Simulation summary

Crystal  Theory  Remark  Result
amorphous Co39Fe34B22P5  r2SCAN meta-GGA  a learned potential made the glass  vibrational specific heat (harmonic, T = 100 K) 0.230 kJ/(kg K); vibrational specific heat (harmonic, T = 150 K) 0.330 kJ/(kg K); vibrational specific heat (harmonic, T = 200 K) 0.392 kJ/(kg K); vibrational specific heat (harmonic, T = 250 K) 0.433 kJ/(kg K); vibrational specific heat (harmonic, T = 300 K) 0.460 kJ/(kg K); vibrational specific heat (harmonic, T = 400 K) 0.491 kJ/(kg K)
amorphous germanium-selenium (18 at.% Ge and 82 at.% Se)  r²SCAN+rVV10  a learned potential made the glass  vibrational specific heat (harmonic, T = 500 K) 0.314 kJ/(kg K); vibrational specific heat (harmonic, T = 600 K) 0.316 kJ/(kg K)
amorphous Y35Si30B20Al15 oxide  r²SCAN+rVV10  a learned potential made the glass  vibrational specific heat (harmonic, T = 100 K) 0.231 kJ/(kg K); vibrational specific heat (harmonic, T = 150 K) 0.353 kJ/(kg K); vibrational specific heat (harmonic, T = 200 K) 0.451 kJ/(kg K); vibrational specific heat (harmonic, T = 250 K) 0.530 kJ/(kg K); vibrational specific heat (harmonic, T = 300 K) 0.594 kJ/(kg K); vibrational specific heat (harmonic, T = 400 K) 0.687 kJ/(kg K)
amorphous Ta74Bi14Ti12 oxide  r²SCAN+rVV10  a learned potential made the glass  vibrational specific heat (harmonic, T = 500 K) 0.354 kJ/(kg K); vibrational specific heat (harmonic, T = 600 K) 0.367 kJ/(kg K)
amorphous Sn14.8In10.4Al9.3Ga2.6O63  r²SCAN+rVV10  a learned potential made the glass  vibrational specific heat (harmonic, T = 100 K) 0.165 kJ/(kg K); vibrational specific heat (harmonic, T = 150 K) 0.252 kJ/(kg K); vibrational specific heat (harmonic, T = 200 K) 0.323 kJ/(kg K); vibrational specific heat (harmonic, T = 250 K) 0.377 kJ/(kg K); vibrational specific heat (harmonic, T = 300 K) 0.418 kJ/(kg K); vibrational specific heat (harmonic, T = 400 K) 0.471 kJ/(kg K)
amorphous germanium-arsenic-tellurium (24 at.% Ge, 32 at.% As and 44 at.% Te)  r²SCAN+rVV10  a learned potential made the glass  vibrational specific heat (harmonic, T = 500 K) 0.252 kJ/(kg K); vibrational specific heat (harmonic, T = 600 K) 0.253 kJ/(kg K)
amorphous Si60Ca30Al10 oxide  r²SCAN+rVV10  a learned potential made the glass  vibrational specific heat (harmonic, T = 500 K) 0.933 kJ/(kg K); vibrational specific heat (harmonic, T = 600 K) 0.985 kJ/(kg K)
amorphous tungsten-boron (74 at.% W and 26 at.% B)  r2SCAN meta-GGA  a learned potential made the glass  vibrational specific heat (harmonic, T = 100 K) 0.0975 kJ/(kg K); vibrational specific heat (harmonic, T = 150 K) 0.122 kJ/(kg K); vibrational specific heat (harmonic, T = 200 K) 0.137 kJ/(kg K); vibrational specific heat (harmonic, T = 250 K) 0.147 kJ/(kg K); vibrational specific heat (harmonic, T = 300 K) 0.155 kJ/(kg K); vibrational specific heat (harmonic, T = 400 K) 0.164 kJ/(kg K)
amorphous Ge2Sb2TeSe4  r²SCAN+rVV10  a learned potential made the glass  vibrational specific heat (harmonic, T = 100 K) 0.201 kJ/(kg K); vibrational specific heat (harmonic, T = 150 K) 0.232 kJ/(kg K); vibrational specific heat (harmonic, T = 200 K) 0.247 kJ/(kg K); vibrational specific heat (harmonic, T = 250 K) 0.255 kJ/(kg K); vibrational specific heat (harmonic, T = 300 K) 0.259 kJ/(kg K); vibrational specific heat (harmonic, T = 400 K) 0.264 kJ/(kg K)
amorphous cobalt-iron-boron (70 at.% Co, 6 at.% Fe and 24 at.% B)  r2SCAN meta-GGA  a learned potential made the glass  vibrational specific heat (harmonic, T = 100 K) 0.225 kJ/(kg K); vibrational specific heat (harmonic, T = 150 K) 0.323 kJ/(kg K); vibrational specific heat (harmonic, T = 200 K) 0.384 kJ/(kg K); vibrational specific heat (harmonic, T = 250 K) 0.423 kJ/(kg K); vibrational specific heat (harmonic, T = 300 K) 0.449 kJ/(kg K); vibrational specific heat (harmonic, T = 400 K) 0.479 kJ/(kg K)
amorphous La19.4Ti17.2O63.4  r²SCAN+rVV10  a learned potential made the glass  vibrational specific heat (harmonic, T = 100 K) 0.192 kJ/(kg K); vibrational specific heat (harmonic, T = 150 K) 0.282 kJ/(kg K); vibrational specific heat (harmonic, T = 200 K) 0.348 kJ/(kg K); vibrational specific heat (harmonic, T = 250 K) 0.396 kJ/(kg K); vibrational specific heat (harmonic, T = 300 K) 0.431 kJ/(kg K); vibrational specific heat (harmonic, T = 400 K) 0.474 kJ/(kg K)
amorphous germanium-antimony-tellurium (18 at.% Ge, 19 at.% Sb and 63 at.% Te)  r²SCAN+rVV10  a learned potential made the glass  vibrational specific heat (harmonic, T = 100 K) 0.176 kJ/(kg K); vibrational specific heat (harmonic, T = 150 K) 0.195 kJ/(kg K); vibrational specific heat (harmonic, T = 200 K) 0.203 kJ/(kg K); vibrational specific heat (harmonic, T = 250 K) 0.207 kJ/(kg K); vibrational specific heat (harmonic, T = 300 K) 0.209 kJ/(kg K); vibrational specific heat (harmonic, T = 400 K) 0.211 kJ/(kg K)